First-principles data

PBE gives the (11-20) surface of CaCuP in P63/mmc (4.0 Å film) a mean distance to the nearest neighbour of 2.427 Å, a distance between the film's outermost nuclei of 1.859 Å and a shortest distance between two atoms of 2.230 Å.
PBEsol gives the (11-20) surface of BiInAsSb in R3m (8.2 Å film) a mean distance to the nearest neighbour of 2.770 Å, a distance between the film's outermost nuclei of 7.412 Å and a shortest distance between two atoms of 2.673 Å.
PBE predicts that a (100)-oriented orthorhombic ZrTaIr2Si2 surface in Pmn21, orthorhombic (3.9 Å slab) has a mean distance to the nearest neighbour of 2.501 Å, a distance between the film's outermost nuclei of 2.658 Å and a shortest distance between two atoms of 2.378 Å.
PBE gives a (10-10)-oriented rhombohedral MgNiO2 surface in R-3m, rhombohedral (5.2 Å slab) a mean distance to the nearest neighbour of 1.957 Å, a distance between the film's outermost nuclei of 5.807 Å and a shortest distance between two atoms of 1.897 Å.
PBE predicts that a (001)-oriented monoclinic HfWO4 surface in P21, monoclinic (5.2 Å slab) has a mean distance to the nearest neighbour of 1.966 Å, a distance between the film's outermost nuclei of 4.335 Å and a shortest distance between two atoms of 1.930 Å.
LDA gives a (11-20)-oriented trigonal NbAlN2 surface in P-3m1, trigonal (7.2 Å slab) a mean distance to the nearest neighbour of 1.986 Å, a distance between the film's outermost nuclei of 6.251 Å and a shortest distance between two atoms of 1.910 Å.
PBEsol predicts that the (010) surface of Ga3AlAs3Sb in Cm (6.1 Å film) has a mean distance to the nearest neighbour of 2.480 Å, a distance between the film's outermost nuclei of 4.858 Å and a shortest distance between two atoms of 2.437 Å.
r²SCAN predicts that a (001)-oriented orthorhombic YbSi surface in Cmcm, orthorhombic (11.5 Å slab) has a mean distance to the nearest neighbour of 2.717 Å, a distance between the film's outermost nuclei of 10.14 Å and a shortest distance between two atoms of 2.357 Å.